Calculated properties

Within r2SCAN meta-GGA, Pt$_{2}$Co [I4$_{1}$/amd] is found to have a ΔH$_{f}$ of -0.13 eV per atom.
Cs2AgScBr6 [Fm-3m] was studied in HSEsol, where its ΔH$_{f}$ equals -1.70 eV per atom.
VAs [F$\bar{4}$3m] was studied in r²SCAN+rVV10, where its ΔH$_{f}$ equals -0.10 eV per atom.
InZn$_{2}$Ti [P4/mmm] was studied in r²SCAN+rVV10, where its ΔH$_{f}$ equals -0.24 eV per atom.
Within HSE06 hybrid DFT, trigonal InNa$_{3}$Cl$_{6}$ is found to have a ΔH$_{f}$ of -1.68 eV per atom.
Within r2SCAN meta-GGA, ZnNa$_{2}$S$_{2}$ [Ibam] is found to have a ΔH$_{f}$ of -1.17 eV per atom.
Nb$_{2}$AgTe$_{4}$ [Pm] was studied in r²SCAN+rVV10, where its ΔH$_{f}$ equals -0.45 eV per atom.
Within rev-vdW-DF2, alpha-PtO$_{2}$ [P$\bar{3}$m1] is found to have a ΔH$_{f}$ of -0.56 eV per atom. In experiments on PtO2 (phase not stated), the formation enthalpy is -134 kJ/mol (298 K).
Within r2SCAN meta-GGA, Co5Si2B [I4/mcm] is found to have a ΔH$_{f}$ of -0.29 eV per atom.
Within r2SCAN meta-GGA, Ga$_{5}$Sr$_{6}$N [R$\bar{3}$c] is found to have a ΔH$_{f}$ of -0.59 eV per atom.
Within r2SCAN meta-GGA, ZrNiAl-type AlPdTb is found to have a ΔH$_{f}$ of -0.92 eV per atom.
TiS$_{2}$ [R$\bar{3}$m] was studied in HSE06+D3, where its ΔH$_{f}$ equals -1.43 eV per atom. In experiments on TiS2 (P-3m1), the formation enthalpy is -400.8 kJ/mol (298.15 K).